DFT results

bare TiN(100), bis(tert-butylimido)bis(dimethylamido)molybdenum adsorbed on a full inhibitor layer of butylphosphonic acid (bound by BuPO3H2 → PC4H10O3* + ½ H2; 5.6 per nm²), 1.78 nm² cell / rev-vdW-DF2//r2SCAN+rVV10 (remark: not checked against measurements; its electronic state is in doubt) / adsorption energy of the intact molecule, negative when bound: -0.51 eV